Calculated properties

r²SCAN predicts that Th₂Cu₂Sn(111) surface (Cmmm) has a surface energy per unit area of 1.19 J m-2.
r²SCAN+rVV10 gives stannite Cu₂HgSiTe₄(103) surface (I4̄2m) a surface energy per unit area of 0.53 J m-2.
r²SCAN+rVV10 gives the (100) surface of HfMoO4 (Cmmm) a surface energy per unit area of 1.54 J m-2.
r²SCAN+rVV10 predicts that In₂SnS(211) surface (I4̄2d) has a surface energy per unit area of 0.60 J m-2.
r²SCAN predicts that TiOsSi(121) surface (Ima2) has a surface energy per unit area of 2.62 J m-2.
r²SCAN predicts that DyPaO₄(101) surface (P4/mmm) has a surface energy per unit area of 0.97 J m-2.
r²SCAN+U predicts that the (11-1) surface of NiAsO3 (P1) (remark: may be polar) has a surface energy per unit area of 0.92 J m-2.
r²SCAN gives La₅Pt₄(312̄) surface (C2/m) a surface energy per unit area of 0.70 J m-2.
r²SCAN gives Mn₄FeGa(101) surface (Cm) a surface energy per unit area of 1.75 J m-2.
r²SCAN predicts that the (10-1) surface of Y2GaSi (P21/m) has a surface energy per unit area of 0.97 J m-2.
r²SCAN predicts that hexagonal dysprosium indate(101̄0) surface has a surface energy per unit area of 1.24 J m-2.
r²SCAN gives mercury peroxide(121) surface (Pbca) a surface energy per unit area of 0.49 J m-2.